Computed values

r2SCAN+rVV10 gives rhombohedral GaInAsP (R3m) a volume per atom of 24.0 A^3/atom.